## Ca4Ru4B3C (I4mm, #107)
DFT (r2SCAN) results
energy of formation: -0.28 eV/atom

## Cs2CuAgCrTe4 (Cm, #8)
r2SCAN+rVV10 results
energy of formation: -0.62 eV/atom